Simulation summary

Q: What does DFT-HSE06 give for Ca<sub>2</sub>SnS [R-3m, No. 166]?
A: The calculated band gap is 0.00 eV.

Q: What does DFT-HSE06 give for Nb<sub>2</sub>Pd<sub>3</sub>S<sub>8</sub> [Pbam, No. 55]?
A: The calculated band gap is 1.24 eV.